First-principles data

Compound, Symmetry, System, Theory, Remark, Result
diffusion of the interstitial H along the Σ9 (221)[1-10] symmetric tilt grain boundary in fluorite CoSi2, -, -, RPBE, not checked against measurements, "migration barrier along [1-10] 0.59 eV; migration barrier along [11-4] 0.79 eV; minimum migration barrier over directions, relative to the bulk value 0.37 eV; migration barrier in the easiest direction minus the bulk's, plus the segregation energy -0.26 eV"
orthorhombic Ni2Si, Pnma, "migration of the rhenium interstitial, short axis b, intermediate axis a, long axis c", r2SCAN, "not checked against measurements; the whole cell distorts, so it may depend on the cell's size", "migration energy along [010] 2.07 eV; 3D migration barrier 2.16 eV; solution energy at the highest saddle point, relative to bulk Re 6.08 eV"
Ti2AlC, P63/mmc, "Zn migration by the vacancy mechanism, on Al's site, paired with a vacancy of Al", r2SCAN, not checked against measurements; activation energies built on it missed their lab check, "migration energy in the (001) plane 0.88 eV; highest transition-state energy among the impurity hops, referenced to the ground-state impurity–vacancy complex 0.59 eV"
MoP, P-6m2, "Mn migration by the vacancy mechanism, on Mo's site, paired with a vacancy of Mo", r2SCAN, not checked against measurements; activation energies built on it missed their lab check, "migration energy in the (001) plane 3.81 eV; upper bound on the barrier to 3D long-range migration, E_m 5.23 eV; highest transition-state energy among the impurity hops, referenced to the ground-state impurity–vacancy complex 1.43 eV"
diffusion of the pair of substitutional Cl and a vacancy on Al sites along the Σ5 (310)[001] symmetric tilt grain boundary in CsCl-type NiAl, -, -, RPBE, not checked against measurements; a path might leave an antisite behind; a lower path may exist, "migration barrier along [1-30] 3.06 eV; minimum migration barrier over directions, relative to the bulk value -0.66 eV; migration barrier in the easiest direction minus the bulk's, plus the segregation energy -2.72 eV"
diffusion of the pair of substitutional Zn and a vacancy on Si sites along the (110) twin boundary in MnP-type NiSi, -, -, PBEsol, not checked against measurements, "migration barrier along [001] 1.78 eV; migration barrier along [1-10] 1.78 eV; minimum migration barrier over directions, relative to the bulk value 0.35 eV; migration barrier in the easiest direction minus the bulk's, plus the segregation energy -0.63 eV"
rutile GeO2, -, "migration of the tin interstitial, path: the lowest for long-range travel along one line, charge +4", r2SCAN, not checked against measurements, "activation energy for migration 2.39 eV; pressure derivative of the migration barrier, dE_m/dP 0.7 Å^3; rate of change of the diffusion barrier with equibiaxial tensile strain in the (001) plane -129 meV/%; lower limit over orientations of the slope of hopping barrier versus tensile strain, uniaxial loading along [100] -168 meV/%; largest (most positive) strain coefficient of the migration energy among orientations, under uniaxial tension along [100] 100 meV/%"
Si adatom on the Pd-terminated Pd2Si(11-20) surface (Fe2P structure), -, "without reconstruction, thermodynamically most stable termination", r2SCAN, "this method missed its lab check on pure metals' adatoms; a lower path may exist; no saddle was resolved above the path's highest minimum; the saddle point is unconfirmed; this ideal face wouldn't be stable in equilibrium; the crystal distorts easily, so it may depend on the cell", "migration barrier along [001] 0.93 eV; effective diffusion barrier along [001], formation energy plus migration barrier, stoichiometric crystal at 300 °C 1.16 eV; migration energy in the [001] direction referenced to the lowest metastable state on the path 0.41 eV; activation energy for migration across [001] 0.96 eV; E_a of diffusion ⊥ [001], formation energy included, stoichiometric crystal at 300 °C 1.19 eV"
diffusion of the interstitial C in bulk RuAl, -, -, RPBE, the same calculation in r2SCAN missed its lab check, diffusion barrier 1.55 eV
orthorhombic IrSi, Pnma, "migration of the palladium interstitial, short axis b, intermediate axis a, long axis c", optB86b-vdW on r2SCAN geometries, not checked against measurements, "migration energy along [010] 1.57 eV; 3D migration barrier 2.20 eV; solution energy at the highest saddle point, relative to bulk Pd 3.16 eV; true interstitial energy above the ground-state configuration on a host lattice site 0.55 eV; activation energy for migration as a true interstitial, with no stop on a host atom's site 1.35 eV"